Calculated properties

1. FeMn2O6Ta (R3): HSE06 hybrid DFT theoretical largest spacing between adjacent energy levels near the Fermi level 2.458 eV, theoretical energy separation between the highest filled and lowest empty states 2.458 eV, highest spin magnetic moment among all atomic sites 4.347 Bohr magnetons
2. ordered Sc0.4In0.2Al0.4N (I4mm), yttrium at the scandium position (Y_Sc) (site 2 of 2), 1 out of 10: r2SCAN meta-GGA (remark: doubtful: the cells may differ in a second way, such as a distortion that only some of them made, so their differences needn't come from the stated change) theoretical largest spacing between adjacent energy levels near the Fermi level 1.313 eV, theoretical energy separation between the highest filled and lowest empty states 1.313 eV